crystal, theory, remark, result
amorphous Al73Ta22Sc5 oxide, r2SCAN with HSE06's shift, a learned potential made the glass, calculated Tauc gap 5.14 eV; index of refraction at 633 nm 1.808
melt-quenched amorphous Zr0.48Al0.31Hf0.21O1.14N0.47, r2SCAN with HSE06's shift, a learned potential made the glass, calculated Tauc gap 3.52 eV; index of refraction at 633 nm 2.280
"melt-quenched amorphous ZrO2–Nb2O5 (81.7 mol% ZrO2, 18.3 mol% Nb2O5)", r2SCAN with HSE06's shift, a learned potential made the glass, calculated Tauc gap 4.30 eV; index of refraction at 633 nm 2.226
melt-quenched amorphous Al0.78Mg0.15Hf0.07O0.92N0.36, r2SCAN with HSE06's shift, a learned potential made the glass, calculated Tauc gap 4.32 eV; index of refraction at 633 nm 1.829
amorphous Si42Al23Zr23B12 oxide, r2SCAN with HSE06's shift, a learned potential made the glass, calculated Tauc gap 5.62 eV; index of refraction at 633 nm 1.648
melt-quenched amorphous Se54Sb46, r2SCAN with HSE06's shift, "a learned potential made the glass; this method failed a lab check: Tauc gap, between like materials", calculated Tauc gap 1.01 eV
melt-quenched amorphous SnO2-ZnO-In2O3 (molar ratio 66:27.7:6.4), r2SCAN with HSE06's shift, a learned potential made the glass, calculated Tauc gap 2.09 eV; index of refraction at 633 nm 2.092
melt-quenched amorphous Se57Ge38Sn5, r2SCAN with HSE06's shift, "a learned potential made the glass; this method failed a lab check: Tauc gap, between like materials", calculated Tauc gap 1.19 eV
melt-quenched amorphous HfO0.94N0.71, r2SCAN with HSE06's shift, a learned potential made the glass, calculated Tauc gap 3.36 eV; index of refraction at 633 nm 2.417
amorphous Hf15Ti9Te76 oxide, r2SCAN with HSE06's shift, a learned potential made the glass, calculated Tauc gap 3.46 eV; index of refraction at 633 nm 2.203
melt-quenched amorphous Al0.39Hf0.34Sr0.27O1.02N0.34, r2SCAN with HSE06's shift, a learned potential made the glass, calculated Tauc gap 4.14 eV; index of refraction at 633 nm 1.958
melt-quenched amorphous SiO2-Y2O3 (molar ratio 91.9:8.1), r2SCAN with HSE06's shift, a learned potential made the glass, calculated Tauc gap 6.73 eV; index of refraction at 633 nm 1.549
amorphous Ge36As15Se44S5, r2SCAN with HSE06's shift, "a learned potential made the glass; this method failed a lab check: Tauc gap, between like materials", calculated Tauc gap 1.05 eV
"melt-quenched amorphous TiO2–La2O3 (75 mol% TiO2, 25 mol% La2O3)", r2SCAN with HSE06's shift, a learned potential made the glass, calculated Tauc gap 4.44 eV; index of refraction at 633 nm 2.198
amorphous Sb24Ge10Se66, r2SCAN with HSE06's shift, "a learned potential made the glass; this method failed a lab check: Tauc gap, between like materials", calculated Tauc gap 1.47 eV
"melt-quenched amorphous CaO–SiO2–Al2O3 (44.4 mol% CaO, 44.4 mol% SiO2, 11.1 mol% Al2O3)", r2SCAN with HSE06's shift, a learned potential made the glass, calculated Tauc gap 6.24 eV; index of refraction at 633 nm 1.630
melt-quenched amorphous S55Ge30Te15, r2SCAN with HSE06's shift, "a learned potential made the glass; this method failed a lab check: Tauc gap, between like materials", calculated Tauc gap 1.63 eV
melt-quenched amorphous Se45Ge35S20, r2SCAN with HSE06's shift, "a learned potential made the glass; this method failed a lab check: Tauc gap, between like materials", calculated Tauc gap 1.59 eV
melt-quenched amorphous Si0.75Zr0.25O1.61N0.26, r2SCAN with HSE06's shift, a learned potential made the glass, calculated Tauc gap 4.50 eV; index of refraction at 633 nm 1.721
melt-quenched amorphous La0.61Al0.39O1.39N0.07, r2SCAN with HSE06's shift, a learned potential made the glass, calculated Tauc gap 4.56 eV; index of refraction at 633 nm 1.975
melt-quenched amorphous Te38As36Ge26, r2SCAN with HSE06's shift, "a learned potential made the glass; this method failed a lab check: Tauc gap, between like materials", calculated Tauc gap 0.713 eV
"melt-quenched amorphous In2O3–ZnO–WO3–Ga2O3 (32.9 mol% In2O3, 37.8 mol% ZnO, 22.4 mol% WO3, 7 mol% Ga2O3)", r2SCAN with HSE06's shift, a learned potential made the glass, calculated Tauc gap 3.19 eV; index of refraction at 633 nm 2.067
"melt-quenched amorphous SiO2–GeO2–B2O3–P2O5 (45.8 mol% SiO2, 33.7 mol% GeO2, 12.7 mol% B2O3, 7.8 mol% P2O5)", r2SCAN with HSE06's shift, a learned potential made the glass, calculated Tauc gap 5.53 eV; index of refraction at 633 nm 1.536
"melt-quenched amorphous Al2O3–CaO–SiO2 (30.7 mol% Al2O3, 47.1 mol% CaO, 22.2 mol% SiO2)", r2SCAN with HSE06's shift, a learned potential made the glass, calculated Tauc gap 5.76 eV; index of refraction at 633 nm 1.669